Calculated properties

| Compound | Case | Method | Remark | Passivation reaction energy (negative if exothermic) exchanging atoms with F2 molecules (Fermi level at mid-gap of monoclinic HfO2) [eV] | Passivation reaction energy (negative if exothermic) from HF, releasing 1/2 H2 (Fermi level at mid-gap of monoclinic HfO2) [eV] |
|---|---|---|---|---|---|
| an O vacancy with added F near the interface of monoclinic HfO2(001) on amorphous SiO2 | 0.5 Å into the monoclinic HfO2 from interface 2 | HSE06 | one site in one model; includes a wider rearrangement of the stack; not checked against measurements | -5.18 | -2.27 |